Calculated properties

r²SCAN predicts that a Zn atom (bonded to 4 O; 3.74 Å from the defect) at interstitial H (charge +1; as a hydroxyl; nearest metals Ga at 2.4 Å, Zn at 2.5 Å, Ga at 2.6 Å, Ga at 3.0 Å and Ga at 3.1 Å) in amorphous ternary oxide containing gallium and zinc in a mole ratio of 2 to 1 (remark: not checked against measurements; a learned potential made the glass; without the cell's charged background, about 0.2 eV higher per unit of positive charge; with the core hole its sign may differ) has a Zn 1s binding energy shift in the initial-state approximation, relative to the Zn mean in the pristine film of 0.06 eV and a defect-induced initial-state shift in the Zn 1s binding energy of the same atom of -0.02 eV. LAK on r2SCAN geometries gives an O atom (bonded to 3 Ga; 2.75 Å from the defect) at an O vacancy holding one H (charge -1; as H on metal; the missing O was bonded to 2 In and 1 Ga; nearest metals Ga at 1.6 Å, In at 2.4 Å, In at 2.5 Å, Ga at 3.2 Å and Ga at 3.4 Å) in amorphous ternary oxide containing indium and gallium in a mole ratio of 1 to 2 (remark: such values missed their lab check; a learned potential made the glass; metals trap two of the electrons, and in HSE06 such forms are almost never as stable as charge +1; includes a lasting rearrangement of the glass) a ¹⁷O C_Q of 5.40 MHz. PBEsol predicts that lattice diffusion of Cu in Al (remark: the same calculation in r2SCAN missed its lab check) has an energy of substitutional Cu relative to the lowest-energy Cu configuration there of 0.00 eV and a relative stability of the Cu_Al–V_Al pair (energy above the most stable Cu state there) of 0.75 eV. r2SCAN+rVV10 predicts that the etch step (*Ge)2(*GeH)GeH + Br(g) → (*Ge)2(*GeH)Ge• + HBr(g) (Br• taking H) on Ge(100)-2×1 with the dangling bond of every dimer atom saturated by one H (computational cell spanning 1.28 nm² in the surface plane) (remark: this method missed its lab check on barriers; no saddle was found; semilocal DFT tends to lower or remove radicals' barriers; the barrier from the intact adsorbed state is unknown; the path is probably at a poor site) has an activation energy E_a referenced to the path's starting point of 0.00 eV and a largest forward energy span between any two states of the reaction profile, including desorption of 0.28 eV. HISS predicts that Sb at the N position in wurtzite aluminum nitride (spin-polarized, total moment 0 μB at charge state +4 and 1 μB at charge state +3, not the lowest-energy structure but a metastable one at charge state +3) (remark: one charge is never the lowest (negative U); the spin is unsure; a lower electronic state was found; an unsure charge correction; such values missed their lab check) has a FWHM at 0 K of the luminescence from electron capture by a centre of charge +4 of 0.53 eV. DD-r2SCAN gives N in an interstitial position in monoclinic zirconia (spin-polarized, total moment 1 μB at charge state +4 and 0 μB at charge state +3, not the lowest-energy structure but a metastable one at charge state +4) (remark: one charge is never the lowest (negative U)) a configuration-coordinate difference ΔQ between the q = +4 and q = +3 equilibrium geometries of 2.65 amu^½ Å and a maximum displacement of any atom between the q = +4 and q = +3 geometries of 0.16 angstrom. rev-vdW-DF2//r2SCAN+rVV10 gives the etch step (*O)3Si(OSi(CH3)3) + HF(g) + H2O(g) → (*O)2SiF(OSi(CH3)3) + *OH + H2O(g) (HF breaking the Si-O back bond, with H2O as the proton's relay) on noncrystalline SiO2 with a mixed termination of Me3SiO (2.1 per nm²) and OH (2.1 per nm²) (at the Si atom initially coordinated to four O atoms at 1.59, 1.61, 1.65 and 1.65 Å, breaking the 1.61 Å bond, 1.45 nm² supercell) (remark: not checked against measurements; a better way to the gas may need less; one patch of a glass that a learned potential made; one site of one small amorphous model) an E_des of the gaseous product of 0.45 eV. PBEsol (partly with r2SCAN force constants) + T-matrix gives Mn in an interstitial position in zinc-blende gallium arsenide (charge state +2, 5 unpaired electrons) (remark: not checked against measurements; the defect's scattering is probably a little low; a charged defect's resonance can depend on the cell's size; leaves out scattering by the defect's spin or reorientation) a f_res,min from the phonon scattering phase shifts, sharp or broad resonance of 3.2 THz. r²SCAN gives a suspended (101)-oriented film, 0.66 nm in thickness, of diplatinum silicide (I4/mmm, #139) (6-atomic-layer slab, both surfaces Pt-terminated, unrelaxed spacing of 0.82 Å to the subsurface Si layer, T = 300 K, transport along [1-1-1]) (remark: not checked against measurements) a Sharvin conductance per width G_Sh/W at a Fermi-level offset of -0.2 eV of 4.08 G₀/nm, a Sharvin conductance per width G_Sh/W at a Fermi-level offset of -0.1 eV of 4.17 G₀/nm, a Sharvin conductance per width G_Sh/W at a Fermi-level offset of +0.1 eV of 4.27 G₀/nm and a Sharvin conductance per width G_Sh/W at a Fermi-level offset of +0.2 eV of 4.71 G₀/nm. PBEsol gives the band of the rock of CH3 bonded to Si (mixed with the antisymmetric Si-C stretch of CH3 bonded to Si; the 2nd highest in wavenumber of 3 such; 2 modes per cell) at the reacting site after the step O-H* + SiMe3(NMe2) → O-SiMe3* + HNMe2 on OH–Si(111) with one OH on every atop site (cell covering 1.2 square nanometres) (remark: an idealized termination; the product may have lower forms) a harmonic vibrational frequency (intensity-weighted average) of 737 cm-1. ωB97X-D3(BJ) predicts that the product complex of the gas-phase protolysis Ni(CH2CHCH2)Cp + PH3 → Ni(CH2CHCH2)(PH2) + CpH (S = 0) has a H-C bond distance (bond that forms during the reaction) of 1.10 angstrom and a MBO(H–C) for the bond formed during the reaction of 0.92. r2SCAN+rVV10 predicts that a shorted capacitor of tetragonal (P4mm) PbZr0.5Ti0.5O3 (001) between TiN(001) electrodes (16 cation planes thick, ending in (Zr,Ti)O2 below and PbO above, ordered alloy, rock-salt TiN strained to fit the film, abrupt single-domain model) (remark: not checked against measurements; the electrode is strained by up to 5.5%; sensitive to spin; carriers spilled into the film in r2SCAN+rVV10, so barriers and fields reflect a pinned band edge, not the interface; electrons in the film probably pin an interface's barrier) has a ΔΦ_Bn (mean of top and bottom interfaces, up minus down polarization) of 0.49 eV. PBE0-D3(BJ)//ωB97X-D3(BJ) gives the gas-phase dissociative ionization e⁻ + Hf(NHMe)(NMe2)3 → Hf(NMe2)3 + NHMe⁺ (rearranged) + 2 e⁻ (remark: not checked against measurements) a 0 K thermochemical limit for the reaction of 10.25 eV. r²SCAN predicts that S on Te's site at the perfect screw dislocation in ZnTe (F-43m) (Burgers vector 1/2⟨110⟩, line along ⟨110⟩, lowest core structure found, one defect per 17.3 Å of line) has a shortest interatomic distance from S in the bulk crystal (charge state 0) of 2.41 angstrom, a q_Löwdin(S), bulk, defect charge 0 of -1.06 e and a bulk defect relaxation volume (q = 0) of -20.6 Å^3. CCSD(T)//ωB97X-D3(BJ) predicts that the gas-phase dissociative ionization e⁻ + LaCl2(OtBu) → LaCl2⁺ + OtBu + 2 e⁻ (remark: not checked against measurements) has a 0 K thermochemical limit for the reaction of 11.16 eV. r²SCAN gives interstitial oxygen in amorphous indium gallium zinc oxide (In:Ga:Zn = 1:2:1) (total charge -1, r(O–Zn) = 1.99 Å, r(O–In) = 2.06 Å and 2.22 Å) (remark: a learned potential made the glass) a Bader charge q_Bader of that O of -1.09 e. PBEsol on HSE06 geometries predicts that Y at the La position in A-type lanthanum oxide (charge -1, spin 1/2, about Cs symmetry, nucleus: La with 7 O at 2.37 to 2.86 Å, with the most spin) (remark: hardly checked against measurements for such a metal; the defect's images may have set the spin's place; the orbital term is left out, and may be large; the isotropic part lacks core polarization) has a ¹³⁹La isotropic hyperfine coupling constant of -0.11 MHz and an anisotropic ¹³⁹La hyperfine coupling constant b (A∥ = a + 2b) of 5.13 MHz. HSE06//r2SCAN+rVV10 predicts that F-substituted m-WO3(001), initially bare, with 0.9 O per nm² removed and 2 F added for each (simulation cell with a 1.08 nm² cross-section parallel to the surface) has a HOMO level of the slab's upper half relative to vacuum of -9.29 eV and a lowest empty level of the top half of the slab, measured from vacuum of -6.83 eV. rev-vdW-DF2 predicts that the reaction SiF2CH3* → CH3* + SiF2* on Ni/Si-terminated NiSi(010) (axes b < a < c) (remark: not checked against measurements) has an energy of reaction with all species adsorbed separately of -0.37 eV. HISS predicts that near-interfacial O_i defect in an a-Al2O3/a-In3GaZn2O8 stack (in a-In3GaZn2O8, 2.8 Å from interface 1, bonded to 1 In, 1 O and 1 Zn for q = +2, to 1 Al, 2 In and 1 Zn for q = -2) (remark: one site in one model; a metastable level in HSE06; its depth differs with its charge; the same calculation in HSE06 missed its lab check) has a thermodynamic transition level ε(-1/-2) relative to the valence band maximum of amorphous In3GaZn2O8 of 1.19 eV. LDA gives perovskite SrZrO3 with 1 N_O and 1 F_O substitutions in 8 formula units (most favorable arrangement found, cell and ions relaxed, space group P1, referred to pseudo-cubic axes a ≤ b ≤ c) (remark: not checked against measurements) a lattice constant a of 4.043 angstrom, a cell length b of 4.053 angstrom, a c lattice parameter of 4.092 angstrom, a V/Z of 67.04 Å^3, a mean interoctahedral B–X–B bond angle of 153.8 ° and a largest cell-angle deviation Δθ_max from 90° of 0.6 °. rev-vdW-DF2 gives the reaction Al(CH3CH(CH2)CH3)2(acac)* → Al(CH3CH(CH2)CH3)2* + acac* on Al/Ru-terminated RuAl(110) (acac: acetylacetonate) (remark: this method missed its lab check; the barrier may be too low, as DFT didn't follow the whole path; DFT didn't follow the whole path) a reaction barrier measured from the adsorbed reactant of 1.00 eV and an apparent activation energy relative to the gas-phase reactant of -1.47 eV. PBEsol on HSE06 geometries gives interstitial vanadium (V, which isn't a vacancy) in zinc-blende SiGe (F-43m) (an ordered alloy, charge +1, spin 2, about Td symmetry, nucleus: Si with 4 Ge at 2.38 to 2.46 Å and 1 V at 2.51 Å, 2.51 Å from the atom with the most spin, mean of 4 alike) (remark: the ground state is unsure; not a gapped ground state in this method; the isotropic part lacks core polarization) a ²⁹Si Fermi contact term of 4.88 MHz and a b(²⁹Si) (A∥ = a + 2b) of 0.53 MHz. r²SCAN predicts that Ti impurity in molybdenum monocarbide (P-6m2, #187) (Δμ_i ≤ 0 and vacancy E_f ≥ 0 as the only bounds on the rich limits, no limits from other compounds) (remark: not checked against measurements) has an equilibrium activation energy for diffusion by the interstitial mechanism, relative to its most stable site (Mo-rich limit) of 9.33 eV and an equilibrium activation energy for diffusion by the interstitial mechanism, relative to its most stable site (C-rich limit) of 9.75 eV.